Calculated properties

compound, symmetry, method, formation energy [eV per atom]
ZrWSi4, P2, r2SCAN, -0.36